RPBE//rev-vdW-DF2 predicts that the reaction Hf(cyclo[CCHCHCHCH])Cp(NH)Cl* → HfCp(NH)Cl* + cyclo[CCHCHCHCH]* on Hf/N-terminated HfN(100) (remark: DFT didn't follow the whole path) has an activation barrier from the adsorbed reactant of 1.24 eV.